{"compound": "the aqueous conversion of [Pb(CH2N5)(OH)(H2O)3] (roughly square pyramidal, singlet, ligand bound by 1 ring N) to [Pb(CH2N5)(OH)(H2O)] (trigonal pyramidal, singlet, ligand bound by 1 ring N)", "system": "balanced by liquid water; ligand, in any protonation state: 5-aminotetrazolate", "method": "LC-ωPBE-D3(BJ)/SMD//B3LYP-D4 with no outer waters", "remark": "not checked against measurements", "standard-state Gibbs free energy change (25 °C) [kJ/mol]": -16.4}
{"compound": "aqueous conversion of [Zr(C2H3O2)(OH)(H2O)5]²⁺ (dodecahedral, singlet, ligand bound by 2 carboxyl O) to [Zr(C2H3O2)(OH)(H2O)4]²⁺ (pentagonal bipyramidal, singlet, ligand bound by 2 carboxyl O)", "system": "balanced by liquid water; ligand, in any protonation state: acetate", "method": "ωB97M-V/SMD//B3LYP-D4 with no outer waters", "remark": "not checked against measurements", "standard-state Gibbs free energy change (25 °C) [kJ/mol]": 0.1}
{"compound": "aqueous conversion of [Sr(C4H4O6)(OH)(H2O)5]⁻ (dodecahedral, singlet, ligand bound by 2 carboxyl O, protonated at alcohol O ×2) to [Sr(C4H4O6)(OH)(H2O)5]⁻ (capped trigonal prismatic, singlet, ligand bound by 1 carboxyl O, protonated at alcohol O ×2)", "system": "ligand, in any protonation state: L-tartrate", "method": "ωB97M-V/SMD//B3LYP-D4 with 12 explicit outer waters and a learned potential's vibrations", "remark": "not checked against measurements; unsure by about 10 kJ/mol", "standard-state Gibbs free energy change (25 °C) [kJ/mol]": 6.0}
{"compound": "the aqueous conversion of [Ge(H2PO4)2(OH)3(H2O)]⁻ (octahedral, singlet, ligand bound by 2 phosphoryl O, protonated at phosphoryl O ×4) to [Ge(H2PO4)2(OH)3]⁻ (trigonal bipyramidal, singlet, ligand bound by 2 phosphoryl O, protonated at phosphoryl O ×4)", "system": "balanced by liquid water; ligand, in any protonation state: phosphate", "method": "ωB97M-V/SMD//B3LYP-D4 with 12 explicit outer waters and a learned potential's vibrations", "remark": "not checked against measurements; unsure by about 10 kJ/mol", "standard-state Gibbs free energy change (25 °C) [kJ/mol]": 24.0}
{"compound": "aqueous conversion of [In(C5H8NO2)(H2O)4]²⁺ (octahedral, singlet, ligand bound by 1 amine N and 1 carboxyl O) to [In(C5H9NO2)(OH)(H2O)4]²⁺ (octahedral, singlet, ligand bound by 1 carboxyl O, protonated at amine N)", "system": "balanced by liquid water; ligand, in any protonation state: L-prolinate", "method": "LC-ωPBE-D3(BJ)/SMD//B3LYP-D4 with no outer waters", "remark": "not checked against measurements", "standard-state Gibbs free energy change (25 °C) [kJ/mol]": 8.1}
{"compound": "aqueous conversion of [Ce(C2H5O7P2)(OH)(H2O)4] (dodecahedral, singlet, ligand bound by 3 phosphoryl O, protonated at alcohol O and phosphoryl O) to [Ce(C2H5O7P2)(OH)(H2O)4] (square antiprismatic, singlet, ligand bound by 1 alcohol O and 2 phosphoryl O, protonated at phosphoryl O ×2)", "system": "ligand, in any protonation state: 1-hydroxyethane-1,1-diphosphonate", "method": "LC-ωPBE-D3(BJ)/SMD//B3LYP-D4 with no outer waters", "remark": "not checked against measurements", "standard-state Gibbs free energy change (25 °C) [kJ/mol]": -2.3}
{"compound": "aqueous conversion of [Sn(NO3)(OH)(H2O)] (roughly pyramidal, with the ion at the apex, singlet, ligand bound by 2 O) to [Sn(NO3)(OH)(H2O)3] (square pyramidal, singlet, ligand bound by 1 O)", "system": "balanced by liquid water; ligand, in any protonation state: nitrate", "method": "r2SCAN-D4/SMD//B3LYP-D4 with no outer waters", "remark": "not checked against measurements", "standard-state Gibbs free energy change (25 °C) [kJ/mol]": 18.4}
{"compound": "aqueous conversion of [Hf(HPO4)(H2PO4)(OH)3(H2O)]²⁻ (distorted octahedral, singlet, ligand bound by 2 phosphoryl O, protonated at phosphoryl O ×3) to [Hf(H2PO4)2(OH)4]²⁻ (octahedral, singlet, ligand bound by 2 phosphoryl O, protonated at phosphoryl O ×4)", "system": "balanced by liquid water; ligand, in any protonation state: phosphate", "method": "ωB97M-V/SMD//B3LYP-D4 with no outer waters", "remark": "not checked against measurements", "standard-state Gibbs free energy change (25 °C) [kJ/mol]": 7.6}
{"compound": "aqueous conversion of [Cd(H3SiO4)(OH)(H2O)4] (distorted octahedral, singlet, ligand bound by 1 O, protonated at O ×3) to [Cd(H3SiO4)(OH)(H2O)2] (tetrahedral, singlet, ligand bound by 1 O, protonated at O ×3)", "system": "balanced by liquid water; ligand, in any protonation state: silicate", "method": "LC-ωPBE-D3(BJ)/SMD//B3LYP-D4 with no outer waters", "remark": "not checked against measurements", "standard-state Gibbs free energy change (25 °C) [kJ/mol]": -12.7}
{"compound": "the aqueous conversion of [Mn(H3SiO4)2(H2O)4] (octahedral, sextet, ligand bound by 2 O, protonated at O ×6) to [Mn(H3SiO4)2(H2O)2] (tetrahedral, sextet, ligand bound by 2 O, protonated at O ×6)", "system": "balanced by liquid water; ligand, in any protonation state: silicate", "method": "PBE0-D3(BJ)/SMD//B3LYP-D4 with no outer waters", "remark": "not checked against measurements", "standard-state Gibbs free energy change (25 °C) [kJ/mol]": 6.4}
{"compound": "aqueous conversion of [Sn(C6H4O7)(H2O)]²⁻ (distorted seesaw, singlet, ligand bound by 1 alcohol O and 2 carboxyl O) to [Sn(C6H5O7)(OH)]²⁻ (seesaw, singlet, ligand bound by 1 alcohol OH and 2 carboxyl O, protonated at coordinated alcohol O)", "system": "balanced by liquid water; ligand, in any protonation state: citrate", "method": "ωB97M-V/SMD//B3LYP-D4 with no outer waters", "remark": "not checked against measurements", "standard-state Gibbs free energy change (25 °C) [kJ/mol]": 25.2}
{"compound": "aqueous conversion of [Ce(H3SiO4)2(OH)(H2O)4] (distorted capped trigonal prismatic, doublet, ligand bound by 2 O, protonated at O ×6) to [Ce(H2SiO4)(H3SiO4)(H2O)5] (dodecahedral, doublet, ligand bound by 3 O, protonated at O ×5)", "system": "balanced by liquid water; ligand, in any protonation state: silicate", "method": "LC-ωPBE-D3(BJ)/SMD//B3LYP-D4 with no outer waters", "remark": "not checked against measurements", "standard-state Gibbs free energy change (25 °C) [kJ/mol]": 15.0}
{"compound": "aqueous conversion of [In(C3H7NO2)(OH)(H2O)4]²⁺ (octahedral, singlet, ligand bound by 1 carboxyl O, protonated at amine N) to [In(C3H6NO2)(H2O)4]²⁺ (octahedral, singlet, ligand bound by 1 amine N and 1 carboxyl O)", "system": "balanced by liquid water; ligand, in any protonation state: L-alaninate", "method": "PBE0-D3(BJ)/SMD//B3LYP-D4 with no outer waters", "remark": "not checked against measurements", "standard-state Gibbs free energy change (25 °C) [kJ/mol]": -5.2}
{"compound": "aqueous conversion of [Y(C2H6O7P2)(H2O)7]⁺ (capped square antiprismatic, singlet, ligand bound by 2 phosphoryl O, protonated at alcohol O and phosphoryl O ×2) to [Y(C2H6O7P2)(H2O)6]⁺ (square antiprismatic, singlet, ligand bound by 2 phosphoryl O, protonated at alcohol O and phosphoryl O ×2)", "system": "balanced by liquid water; ligand, in any protonation state: 1-hydroxyethane-1,1-diphosphonate", "method": "ωB97M-V/SMD//B3LYP-D4 with no outer waters", "remark": "not checked against measurements", "standard-state Gibbs free energy change (25 °C) [kJ/mol]": -11.8}
{"compound": "aqueous conversion of [Nb(C6H4O2)(C6H5O2)(OH)2(H2O)] (distorted octahedral, singlet, ligand bound by 3 phenolic O, protonated at phenolic O) to [Nb(C6H4O2)2(OH)(H2O)2] (pentagonal bipyramidal, singlet, ligand bound by 4 phenolic O)", "system": "balanced by liquid water; ligand, in any protonation state: catecholate", "method": "LC-ωPBE-D3(BJ)/SMD//B3LYP-D4 with no outer waters", "remark": "not checked against measurements", "standard-state Gibbs free energy change (25 °C) [kJ/mol]": 11.2}
{"compound": "aqueous conversion of [Cd(C6H5O2)(H2O)4]⁺ (octahedral, singlet, ligand bound by 1 phenolic O and 1 phenolic OH, protonated at coordinated phenolic O) to [Cd(C6H5O2)(H2O)5]⁺ (octahedral, singlet, ligand bound by 1 phenolic O, protonated at phenolic O)", "system": "balanced by liquid water; ligand, in any protonation state: catecholate", "method": "ωB97M-V/SMD//B3LYP-D4 with 12 explicit outer waters and a learned potential's vibrations", "remark": "not checked against measurements; unsure by about 10 kJ/mol", "standard-state Gibbs free energy change (25 °C) [kJ/mol]": 10.0}
{"compound": "aqueous conversion of [TiO(C9H7NO)(H2O)4]²⁺ (distorted octahedral, singlet, ligand bound by 1 phenolic O, protonated at ring N) to [TiO(C9H7NO)(H2O)3]²⁺ (trigonal bipyramidal, singlet, ligand bound by 1 phenolic O, protonated at ring N)", "system": "balanced by liquid water; ligand, in any protonation state: 8-hydroxyquinolinate", "method": "LC-ωPBE-D3(BJ)/SMD//B3LYP-D4 with no outer waters", "remark": "not checked against measurements", "standard-state Gibbs free energy change (25 °C) [kJ/mol]": -1.3}
{"compound": "aqueous conversion of [WOF4(H2O)]⁻ (distorted octahedral, doublet) to [WOF4]⁻ (square pyramidal, doublet)", "system": "balanced by liquid water", "method": "PBE0-D3(BJ)/SMD//B3LYP-D4 with no outer waters", "remark": "not checked against measurements", "standard-state Gibbs free energy change (25 °C) [kJ/mol]": 5.3}
{"compound": "aqueous conversion of [Hf(C2H3O2)2(OH)3(H2O)]⁻ (pentagonal bipyramidal, singlet, ligand bound by 3 carboxyl O) to [Hf(C2H3O2)2(OH)3]⁻ (pentagonal bipyramidal, singlet, ligand bound by 4 carboxyl O)", "system": "balanced by liquid water; ligand, in any protonation state: acetate", "method": "LC-ωPBE-D3(BJ)/SMD//B3LYP-D4 with no outer waters", "remark": "not checked against measurements", "standard-state Gibbs free energy change (25 °C) [kJ/mol]": -12.1}
{"compound": "aqueous conversion of [Co(C10H12N2O8)]⁻ (octahedral, singlet, ligand bound by 2 amine N and 4 carboxyl O) to [Co(C10H12N2O8)(H2O)]⁻ (octahedral, singlet, ligand bound by 2 amine N and 3 carboxyl O)", "system": "balanced by liquid water; ligand, in any protonation state: ethylenediaminetetraacetate", "method": "ωB97M-V/SMD//B3LYP-D4 with no outer waters", "remark": "not checked against measurements", "standard-state Gibbs free energy change (25 °C) [kJ/mol]": 34.3}
{"compound": "aqueous conversion of [Pb(C2H3O2)(OH)(H2O)] (roughly seesaw, singlet, ligand bound by 2 carboxyl O) to [Pb(C2H3O2)(OH)] (trigonal pyramidal, singlet, ligand bound by 2 carboxyl O)", "system": "balanced by liquid water; ligand, in any protonation state: acetate", "method": "ωB97M-V/SMD//B3LYP-D4 with no outer waters", "remark": "not checked against measurements", "standard-state Gibbs free energy change (25 °C) [kJ/mol]": -1.7}
{"compound": "aqueous conversion of [VF2(OH)(H2O)3] (octahedral, triplet) to [VF2(OH)(H2O)2] (trigonal bipyramidal, triplet)", "system": "balanced by liquid water", "method": "PBE0-D3(BJ)/SMD//B3LYP-D4 with no outer waters", "remark": "not checked against measurements", "standard-state Gibbs free energy change (25 °C) [kJ/mol]": -0.8}
{"compound": "the aqueous conversion of [Co(H3SiO4)(OH)(H2O)4]⁺ (octahedral, singlet, ligand bound by 1 O, protonated at O ×3) to [Co(H3SiO4)(OH)(H2O)4]⁺ (octahedral, quintet, ligand bound by 1 O, protonated at O ×3)", "system": "ligand, in any protonation state: silicate", "method": "ωB97M-V/SMD//B3LYP-D4 with 12 explicit outer waters and a learned potential's vibrations", "remark": "not checked against measurements; unsure by about 10 kJ/mol", "standard-state Gibbs free energy change (25 °C) [kJ/mol]": 16.0}
{"compound": "aqueous conversion of [Co(NO3)(OH)(H2O)4]⁺ (octahedral, singlet, ligand bound by 1 O) to [Co(NO3)(OH)(H2O)4]⁺ (octahedral, quintet, ligand bound by 1 O)", "system": "ligand, in any protonation state: nitrate", "method": "ωB97M-V/SMD//B3LYP-D4 with 12 explicit outer waters and a learned potential's vibrations", "remark": "not checked against measurements; unsure by about 10 kJ/mol", "standard-state Gibbs free energy change (25 °C) [kJ/mol]": 39.0}
{"compound": "aqueous conversion of [Pb(C2H7O7P2)(H2O)4]⁺ (distorted pentagonal pyramidal, singlet, ligand bound by 2 phosphoryl O, protonated at alcohol O and phosphoryl O ×3) to [Pb(C2H7O7P2)(H2O)2]⁺ (seesaw, singlet, ligand bound by 2 phosphoryl O, protonated at alcohol O and phosphoryl O ×3)", "system": "balanced by liquid water; ligand, in any protonation state: 1-hydroxyethane-1,1-diphosphonate", "method": "PBE0-D3(BJ)/SMD//B3LYP-D4 with no outer waters", "remark": "not checked against measurements", "standard-state Gibbs free energy change (25 °C) [kJ/mol]": -10.7}
{"compound": "aqueous conversion of [CeF3(OH)(H2O)3] (capped trigonal prismatic, singlet) to [CeF3(OH)(H2O)2] (octahedral, singlet)", "system": "balanced by liquid water", "method": "ωB97M-V/SMD//B3LYP-D4 with 12 explicit outer waters and a learned potential's vibrations", "remark": "not checked against measurements; unsure by about 10 kJ/mol", "standard-state Gibbs free energy change (25 °C) [kJ/mol]": 35.0}
{"compound": "aqueous conversion of [Zr(C9H6NO)(OH)(H2O)4]²⁺ (distorted pentagonal bipyramidal, singlet, ligand bound by 1 phenolic O and 1 ring N) to [Zr(C9H7NO)(OH)2(H2O)5]²⁺ (dodecahedral, singlet, ligand bound by 1 phenolic O, protonated at ring N)", "system": "balanced by liquid water; ligand, in any protonation state: 8-hydroxyquinolinate", "method": "r2SCAN-D4/SMD//B3LYP-D4 with no outer waters", "remark": "not checked against measurements", "standard-state Gibbs free energy change (25 °C) [kJ/mol]": 8.9}
{"compound": "aqueous conversion of [Cu(C4H4O4)(H2O)]⁻ (distorted T-shaped, singlet, ligand bound by 2 carboxyl O) to [Cu(C4H4O4)(H2O)2]⁻ (T-shaped, singlet, ligand bound by 1 carboxyl O)", "system": "balanced by liquid water; ligand, in any protonation state: succinate", "method": "PBE0-D3(BJ)/SMD//B3LYP-D4 with no outer waters", "remark": "not checked against measurements", "standard-state Gibbs free energy change (25 °C) [kJ/mol]": 14.4}
{"compound": "the aqueous conversion of [Sb(C2H4NO2)2(OH)(H2O)] (distorted pentagonal pyramidal, singlet, ligand bound by 2 amine N and 2 carboxyl O) to [Sb(C2H4NO2)2(OH)] (seesaw, singlet, ligand bound by 2 amine N and 1 carboxyl O)", "system": "balanced by liquid water; ligand, in any protonation state: glycinate", "method": "r2SCAN-D4/SMD//B3LYP-D4 with no outer waters", "remark": "not checked against measurements", "standard-state Gibbs free energy change (25 °C) [kJ/mol]": -1.9}
{"compound": "aqueous conversion of [TeO(C2HO4)2(OH)3]⁻ (octahedral, singlet, ligand bound by 2 carboxyl O, protonated at carboxyl O ×2) to [Te(C2O4)2(OH)3]⁻ (octahedral, singlet, ligand bound by 3 carboxyl O)", "system": "balanced by liquid water; ligand, in any protonation state: oxalate", "method": "r2SCAN-D4/SMD//B3LYP-D4 with no outer waters", "remark": "not checked against measurements", "standard-state Gibbs free energy change (25 °C) [kJ/mol]": -3.4}
{"compound": "aqueous conversion of [Ba(H2SiO4)(H2O)8] (capped square antiprismatic, singlet, ligand bound by 1 O, protonated at O ×2) to [Ba(H3SiO4)(OH)(H2O)6] (dodecahedral, singlet, ligand bound by 1 O, protonated at O ×3)", "system": "balanced by liquid water; ligand, in any protonation state: silicate", "method": "ωB97M-V/SMD//B3LYP-D4 with 12 explicit outer waters and a learned potential's vibrations", "remark": "not checked against measurements; unsure by about 10 kJ/mol", "standard-state Gibbs free energy change (25 °C) [kJ/mol]": 7.0}
{"compound": "aqueous conversion of [Co(C2H8N2)3]²⁺ (octahedral, quartet, ligand bound by 6 amine N) to [Co(C2H8N2)3(H2O)]²⁺ (octahedral, quartet, ligand bound by 5 amine N)", "system": "balanced by liquid water; ligand, in any protonation state: ethylenediamine", "method": "ωB97M-V/SMD//B3LYP-D4 with no outer waters", "remark": "not checked against measurements", "standard-state Gibbs free energy change (25 °C) [kJ/mol]": 32.0}